Simulation summary

formula	case	functional	remark	result
polar tetragonal (P4mm) PbTiO3(001) slab between the (001) faces of two short-circuited platinum electrodes	17 cation planes thick, ending in PbO, fcc Pt strained to fit the film, single domain, with Ba in place of all the outermost cations at its top interface	r2SCAN+rVV10	not checked against measurements; an interface reacted	E_up − E_down per unit area 0.04 J m⁻²
polar Pca2_1 Hf0.5Zr0.5O2(001) slab between the Ti faces of two TiN(111) electrodes shorted together	8 cation planes thick, ordered alloy, rock-salt TiN strained to fit the film, abrupt single-domain model, polarization counted from cubic fluorite, with 1/6 O removed for each outermost cation at its top interface	r2SCAN+rVV10	not checked against measurements	E_up − E_down per unit area 0.11 J m⁻²; top-electrode bias that makes the up and down polarization states degenerate, to first order -0.12 V